{"formula": "K4RhIr3S8", "sg": "R-3m", "xc": "r2SCAN", "energy above hull [meV/atom]": 0.0, "cohesive energy [eV/atom]": 4.26, "density [g/cm³]": 5.68, "formation energy with spin-orbit coupling [eV/atom]": -0.895, "cohesive energy with spin-orbit coupling [eV/atom]": 4.10}
{"formula": "cubic HfZrRuIr", "sg": "F-43m", "xc": "r2SCAN", "volume [Å³ per atom]": 17.4}
{"formula": "Ag9GaAl2", "sg": "P4/mmm", "xc": "r2SCAN", "calculated band gap [eV]": 0.00}
{"formula": "CuS2", "sg": "Pnnm", "xc": "r2SCAN", "states at the Fermi level per eV per atom of its element (Cu 3d)": 0.38, "states at the Fermi level per eV per atom of its element (S 3p)": 0.41}